First-principles data

AlH(acac) adsorbed on Al/Cu-terminated θ-CuAl2(101), acac: acetylacetonate
functional: rev-vdW-DF2
longest C-O bond length within the adsorbate: 1.48 Å
Al-H bond length within the adsorbate: 1.58 Å

Si-Si bond of SiF-Si at a corner of an H-terminated ten-atom silicon cluster (a (111) surface model), oxidized by the ClO⁻ anion in water, concerted oxidation pathway, an alternative to the lowest one located, 3 additional explicit waters, etchant concentration 1 mol/L
functional: ωB97M-V/C-PCM//B3LYP-D4
remark: this method missed its lab check; rough, as a constrained structure stands in for a saddle; only the oxidant's O transfer was searched, and its Cl transfer may be much faster
Gibbs energy barrier at 25 °C (largest rise from the reactants or any minimum reached first): 50.3 kJ/mol

wurtzite AlN with 8.33% Y on the cation sublattice, (0001) film under 0% biaxial strain, one quasirandom Al44Y4N48 supercell, lowest of the unconstrained polarization-reversal paths found, 48 f.u. reversed
functional: r2SCAN+rVV10
volume per cation site (at the transition state): 22.15 Å³
c/a ratio (at the transition state): 1.612
computed band gap (at the transition state): 3.91 eV

amorphous In-Zn mixed oxide with a molar In-to-Zn ratio of 1:1, H atom (neighbours Zn at 1.77 Å (which has 3 O), In at 2.00 Å (5 O); nearest O at 2.85 and 2.88 Å) at an O vacancy holding one H (charge +1; as H on metal; the missing O was bonded to 1 In and 3 Zn; nearest metals Zn at 2.0 Å, In at 2.2 Å, Zn at 2.3 Å, In at 3.0 Å and Zn at 3.1 Å)
functional: LAK on r2SCAN geometries
remark: such values missed their lab check, which had only other elements; a learned potential made the glass; includes a lasting rearrangement of the glass
quadrupole coupling C_Q of ²H: 0.039 MHz
field-gradient asymmetry η: 0.47

GaP, substitutional nitrogen impurity at the phosphorus site next to a substitutional oxygen impurity at the phosphorus site, charge -1, C1 symmetry, local vibrational mode: the 2nd highest of 5
functional: r2SCAN
remark: the cell may be too small
share of the mode's kinetic energy (on the defect's O): 0.86
share of the mode's kinetic energy (on the defect's N): 0.05
share of the mode's kinetic energy (on a Ga 1.93 Å from the defect's O): 0.04
share of the mode's kinetic energy (on a Ga 1.95 Å from the defect's O): 0.03
angle of the motion from a ⟨110⟩ direction (for the defect's O): 6 degrees

Al (Fm-3m), B-N pair (interstitial B and interstitial N), 108-site supercell, 4.38 Å apart, sharing no host neighbours, B beside 6 Al, N beside 4 Al
functional: PBEsol on rescaled r2SCAN geometries
remark: not checked against measurements
binding energy (positive if they attract): -0.031 eV

Si vacancy with added 2 H near the interface of HfO2/SiO2 on Si(001), 3.0 Å deep in Si, interface 1, top SiO2/Si(001) interface
functional: HSE06
remark: one site in one model
net spin moment (charge state +1): 1 μB
largest Hirshfeld spin of one atom, on Si (charge state +1): 0.36 μB

bare Co(0001) slab, C atom (bonded to 3 H and C) of intact adsorbed BuOH, coverage 1.19 × 10¹⁴ cm⁻²
functional: r2SCAN ΔSCF on r2SCAN+rVV10 geometries
remark: its lab check passed, but had no case like this; the hole is probably overscreened in this small cell
core-level C 1s binding energy (from the Fermi level, calibrated to one measured line): 284.75 eV

gaseous BCl(NEtMe), name: chloro(ethylmethylamido)boron
functional: binary-encounter-Bethe (BEB) theory on G0W0 levels//ωB97X-D3(BJ)
remark: not checked against measurements
total electron-impact ionization cross section at 70 eV: 16.4 Å²
total electron-impact ionization cross section at 100 eV: 15.8 Å²
total electron-impact ionization cross section at 200 eV: 12.4 Å²
total electron-impact ionization cross section at 500 eV: 7.20 Å²
total electron-impact ionization cross section at 1000 eV: 4.35 Å²

amorphous mixed oxide of indium, gallium and zinc in the atomic proportions 10:1:1, O atom (bonded to 3 In; 2.91 Å from the defect) at interstitial H (charge +1; as a hydroxyl; nearest metals In at 2.8 Å, Zn at 2.8 Å, In at 2.9 Å, Ga at 3.4 Å and In at 3.7 Å)
functional: LAK on r2SCAN geometries
remark: such values missed their lab check; a learned potential made the glass; includes a lasting rearrangement of the glass
quadrupole coupling C_Q of ¹⁷O: 5.09 MHz

polar Pca2₁ phase of Hf0.5Zr0.5O2 with 12.5 cat.% Ti, (111) film, -2% biaxial strain, Hf14Zr14Ti4O64 SQS cell, single domain, axis 1 = long axis, axis 3 ∥ P (fluorite reference)
functional: r2SCAN
remark: not checked against measurements
elastic constant C11: 372 GPa
elastic constant C22: 403 GPa
elastic constant C33: 387 GPa
elastic constant C23: 128 GPa
elastic constant C13: 103 GPa
elastic constant C12: 145 GPa

amorphous mixed oxide of indium, gallium and zinc in the atomic proportions 2:3:1, O atom (neighbours Ga at 1.83 Å (which has 4 O), In at 2.12 Å (4 O), In at 2.13 Å (4 O); 2.69 Å from the defect) at an O vacancy (charge 0; the missing O was bonded to 3 In; nearest metals In at 1.4 Å, In at 2.1 Å, In at 2.2 Å, Ga at 3.1 Å and Zn at 3.3 Å)
functional: LAK with a full core hole on r2SCAN geometries
remark: such values missed their lab check; a learned potential made the glass
shift of the onset of the O K-edge absorption (relative to the same atom without the defect): -0.79 eV
shift of the centroid of the O K-edge absorption (relative to the same atom without the defect): -0.21 eV